DFT results

r2SCAN meta-GGA run on Nb4O5 [P42/nmc], (110) surface finished: surface energy γ = 1.86 J/m2
r2SCAN meta-GGA run on FeAl3Si2 [Pbcn], (001) surface, no spin finished: surface energy γ = 1.43 J/m2
r2SCAN+rVV10 run on CsSiCl2F3 [C2, no. 5] finished: formation energy from the elements = -2.74 eV atom⁻¹
r2SCAN meta-GGA run on B2 PdBe [Pm-3m] finished: ρ = 8.62 g/cc, decomposition energy (negative if stable) = -42 meV atom⁻¹, cohesive energy (E_coh) = 4.53 eV atom⁻¹, electronic density of states at the Fermi level N(EF) = 0.46 per eV per atom [measured: density 8.54 g/cm³ (X-ray density)]
r2SCAN meta-GGA run on iridium monoboride [P-6m2, no. 187], (11-21) face finished: r²SCAN adsorption energy of O = -0.68 eV, r²SCAN adsorption energy of N = -1.01 eV, r2SCAN-calculated ΔΔE_ads(N − O) = -0.33 eV
r2SCAN meta-GGA run on Fe5Si3 [P6_3/mcm, no. 193], (10-11) face finished: surface energy γ = 1.98 J/m2
r2SCAN meta-GGA run on MgAl12 [R-3, no. 148] finished: magnetic moment per atom = 0.00 Bohr magnetons per atom
r2SCAN meta-GGA run on Co15Ge2Si3 [P4/mmm, no. 123] finished: bulk modulus B0 = 204 GPa